* hafnium metal (Hf) in P6_3/mmc, No. 194, Cu(Hf): PBEsol on r²SCAN geometries (remark: not checked against measurements) impurity formation energy of Cu with μ_Cu = E_bulk(Cu) 0.54 eV
* NEt3 adsorbed on TiN(111), with a full layer of O in the places of the next N, 1.08 intact molecules per nm²: rev-vdW-DF2 (remark: not checked against measurements; an idealized termination; a bond of the surface opens) E_ads (negative for stable adsorption) -1.10 eV
* Hf0.5Zr0.5O2:Ga,Ta (3.12 and 3.12 cat%, respectively) in the monoclinic P21/c phase, cell and ions relaxed to zero stress, single Hf15Zr15GaTaO64 SQS cell: r²SCAN+rVV10 effective coordination number of tantalum 6.5, d_mean(Ta), bond length 2.040 angstrom, effective coordination number of oxygen 3.4, d_mean(O), bond length 2.126 angstrom
* hafnium zirconate (HfZrO4) in Pc, No. 7, O(i)–O(i) pair, polar orthorhombic phase, Hf and Zr in alternate (001) planes, charge +1, spin 1/2, about C1 symmetry, nucleus: O with 2 Zr at 2.07 to 2.18 Å and 1 Hf at 2.08 Å, 2.64 Å from the atom with the most spin: HSE (remark: this charge is never the stable one) ¹⁷O A_iso -5.21 MHz, oxygen-17 anisotropic hyperfine constant b, defined by A∥ = a + 2b -3.77 MHz, nuclear quadrupole coupling constant of ¹⁷O 2.28 MHz, quadrupole asymmetry parameter 0.21, net unpaired spin inside the atomic Voronoi polyhedron 0.020 electrons, integrated s spin density inside the atomic PAW sphere 0.001 electrons
* atomic H adsorbate on a free-standing single layer of WS2, coverage of 0.72 × 10¹⁴ cm⁻²: rev-vdW-DF2//r²SCAN+rVV10 (remark: not checked against measurements) E_ads (negative for stable adsorption) -0.54 eV, Ead referenced to 0.5 H2 1.89 eV
* monoclinic (P21/c) ZrO2 with Mg on 3.12% of the cation sites and compensating vacancies on 1.56% of the O sites, clamped to the polar phase's (001) plane at 0% biaxial strain, in its own lowest orientation, one quasi-random Zr31MgO63 cell: r²SCAN+rVV10 mean qB(Mg) 1.77 e, mean qB(Zr) 2.68 e, mean qB(O) -1.35 e
* amorphous InGaZnO4 with a low mass density of 5.53 g cm⁻³, O atom (bonded to 3 In and 1 Zn; to 3 In without the defect; 2.91 Å from the defect) at an O vacancy (charge 0; the missing O was bonded to 1 In, 1 Ga and 1 Zn; nearest metals Zn at 2.2 Å, In at 2.2 Å, Ga at 2.6 Å, Zn at 3.2 Å and Zn at 3.3 Å): r²SCAN (remark: not checked against measurements; a learned potential made the glass; it may ionize in a larger cell; with the core hole its sign may differ) O 1s BE shift (initial state only) vs. mean O BE of the defect-free film -0.04 eV, O 1s BE shift (initial state only, same atom, defective minus pristine) 0.03 eV
* Ge(100)-(2×1), with one H on each dimer atom, band of the Hf-N stretch of N bonded to two C and Hf (mixed with the rock of CH3 bonded to N; the lower in wavenumber of 2 such; one mode per cell) at the reacting site after the step Ge-H* + Hf(NEtMe)4 → Ge-Hf(NEtMe)3* + HNEtMe, 1.3 nm² cell: rev-vdW-DF2 (remark: the product may have lower forms) harmonic vibrational frequency 498 cm^-1
* TaN in P-6m2, WC-type structure, in tension along [0001], other stresses relaxed: GGA-PBEsol (remark: past the first instability in r2SCAN) σ_true (tension, ε = 17.5%) 93.9 GPa, σ_true (tension, ε = 20%) 101.3 GPa, σ_true (tension, ε = 22.5%) 107.3 GPa, σ_true (tension, ε = 25%) 112.2 GPa, σ_true (tension, ε = 27.5%) 115.7 GPa, σ_true (tension, ε = 30%) 117.7 GPa
* indium zinc oxide (amorphous, 1 In per 1 Zn), In atom (with a share of the trapped electrons; neighbours O at 2.09, 2.10, 2.14 and 2.19 Å; nearest metal In at 2.95 Å; 3.92 Å from the defect) at interstitial H (charge -1; as a hydroxyl; nearest metals In at 2.6 Å, In at 2.6 Å, Zn at 2.7 Å, In at 2.7 Å and In at 2.9 Å): HSE06 ΔSCF on r²SCAN geometries (remark: not checked against measurements; a learned potential made the glass; it may ionize in a larger cell; metals trap two of the electrons, and in HSE06 such forms are almost never as stable as charge +1; without the cell's charged background, about 0.2 eV higher per unit of positive charge) ΔEB(In 3d) with respect to the pristine-film In average -0.10 eV
* gas-phase dissociative electron attachment e⁻ + SnH2Ph → SnHPh⁻ + H: B2GP-PLYP-D3(BJ)//ωB97X-D3(BJ) (remark: not checked against measurements) thermochemical threshold at 0 K 0.64 eV
* reaction Mo(CH2CCH2)Cp(CO)2* → MoCp(CO)2* + CH2CCH2* on Mo(321): r²SCAN+rVV10//rev-vdW-DF2 (remark: this method puts whole depositions too far uphill) ΔrE for separately adsorbed species -0.78 eV
* La2B3Cl in P-6m2, No. 187, relaxed using the r2SCAN functional: PBEsol + Boltzmann transport with a constant relaxation time (remark: the same calculation in r2SCAN missed its lab check on Hall coefficients for a constant mean free path; the mean Hall coefficient's sign depends on the scattering that is assumed) ordinary Hall coefficient R0 at 295 K in a weak field parallel to a (negative for electron-like carriers) 4.03 ×10⁻¹⁰ m³/C, low-field ordinary RH (295 K, H ∥ c) 30.5 ×10⁻¹⁰ m³/C, directionally averaged low-field Hall coefficient R0 at T = 295 K 12.8 ×10⁻¹⁰ m³/C
* MoP in P-6m2, free-standing 4.93 nm thick (0001) film, 31 atomic layers, both faces Mo-terminated, 300 K, current along [1-100]: RPBE on rescaled r²SCAN geometries (remark: not checked against measurements) width-normalized ballistic conductance 37.6 G₀/nm, Sharvin conductance per unit cross section GSh/A 0.587 ×10¹⁵ S/m², specific ballistic conductance (G/A) divided by its bulk value 0.983, conductivity relative to bulk at the same constant relaxation time 0.785
* CHOH* → COH* + H* on Ru(0001): RPBE//rev-vdW-DF2 (remark: the saddle is mainly another motion than the bond's breaking) forward activation barrier from the adsorbed reactant 0.20 eV
* reaction Rh(C2H4)(Cp)* → Rh(Cp)* + C2H4* on Rh(111): RPBE//rev-vdW-DF2 forward activation barrier from the adsorbed reactant 0.59 eV
* AlN(10-10) surface with each top-layer Al capped by one NH2 and each top-layer N by one H, band of the bend of NH bonded to three Al (the lower in wavenumber of 2 such; 2 modes per cell) at the reacting site before the step N-H* + SiMe3(NMe2) → N-SiMe3* + HNMe2, 0.9 nm² supercell: GGA-PBEsol (remark: not checked against measurements; rough, from few k-points) IR intensity per cell summed over both in-plane directions 720 km/mol
* InGaZnO4 (space group R3m) doped with 3.1×10²¹ cm⁻³ W on 25% of the In sites, Ga/Zn layer-ordered crystal, periodic neutral dopants, pristine r2SCAN cell, no SOC: TASK on r²SCAN geometries (remark: not checked against measurements; dopant states pin the Fermi level, so the carrier count is an estimate) shift ΔE of the lowest CBM-derived majority-spin level upon doping -0.217 eV, spectral weight of the lowest level arising from conduction-band-edge splitting in the majority-spin channel 37 %, ΔE on doping (2nd-lowest sublevel of the split CB edge, majority spin) 0.297 eV, spectral weight of the second-lowest level into which the conduction band edge splits (majority spin) 60 %
* reaction 7/6 Al(CH3)3(g) + TiI4(g) → TiAl(s) + 1/6 AlI3(g) + 7/2 CH3I(g): rev-vdW-DF2 (remark: this method missed its lab check, putting depositions too far uphill) electronic energy of reaction 3.17 eV, Gibbs reaction energy at 200 °C, all gases at 1 bar each 2.57 eV, Gibbs reaction energy at 300 °C, all gases at 1 bar each 2.44 eV, Gibbs reaction energy at 400 °C, all gases at 1 bar each 2.32 eV
* amorphous In-Ga-Zn-O (In:Ga:Zn = 2:3:1), O atom (neighbours Ga at 1.83 Å (which has 3 O), Ga at 1.88 Å (5 O), In at 2.13 Å (5 O); 3.09 Å from the defect) at an O vacancy (charge +1; the missing O was bonded to 2 Ga and 1 Zn; nearest metals Ga at 1.8 Å, Zn at 2.0 Å, In at 2.5 Å, Ga at 3.0 Å and Zn at 3.2 Å): r²SCAN (remark: not checked against measurements; a learned potential made the glass; it may ionize in a larger cell; this form is never the stable one in HSE06) isotropic component of the ¹⁷O hyperfine tensor -60.0 MHz, principal value of A(¹⁷O) with the smallest magnitude -53.4 MHz, intermediate-magnitude principal component of the oxygen-17 hyperfine interaction -53.7 MHz, largest-magnitude ¹⁷O A-tensor principal component -72.9 MHz
* the gas-phase reaction SbCl2(NH2) → SbCl2 + NH2: a collision-limit estimate on ωB97M-V//PBE0-D3(BJ) (remark: not checked against measurements) log10 of an upper bound on the high-pressure rate constant in s⁻¹ at 200 °C -13.3, log10 of an upper bound on the high-pressure rate constant in s⁻¹ at 300 °C -7.9, log10 of an upper bound on the high-pressure rate constant in s⁻¹ at 400 °C -4.1
* V_O + H near the interface of a-Al2O3 on a-SiO2, depth in a-Al2O3 = 1.2 Å, relative to interface 1: HSE (remark: one site in one model; a nearby site is lower; a lower state of another sort isn't counted; includes a wider rearrangement of the stack; a lower structure may be missing; not checked against measurements) EB, positive when bound, relative to interstitial H 2.1 Å deep in amorphous Al2O3, EF at the centre of the amorphous Al2O3 gap 0.66 eV
* one O atom filling a single Ti vacancy 3.8 Å beneath the Si/Ti-terminated (0001) facet of Ti5Si3, oxygen relaxes away from the ideal site: rev-vdW-DF2 (remark: this method missed its lab check on pure metals) ΔE for host + H2O(g) → host with O replacing one Ti + H2(g) + Ti(s) 2.47 eV
* NO + I channel of gas-phase NOI dissociation: PBE0-D3(BJ)//ωB97X-D3(BJ) (remark: not checked against measurements) dissociation energy at 0 K 0.74 eV